First-principles data

When Mn3CoB2 in Fmm2 is calculated with r²SCAN+rVV10 (remark: doubtful: the cell and its end members may not have kept one structure), the energy of mixing ΔE_mix (reference states: Mn₂B and Co₂B, both in space group I4/mcm) is -77.53 meV/atom.